Computed values

## ScPd7Ge2 [I4/mmm, #139]
hybrid DFT (HSE06) results
calculated band-gap energy: 0.00 eV

## Hf3AuN [Pm-3m, #221], neutral Au_Hf center, 40-atom cell
DFT (r2SCAN) results
mean outward relaxation of the nearest neighbours around the defect: 0.041 Å
maximum atomic displacement in the host lattice: 0.131 Å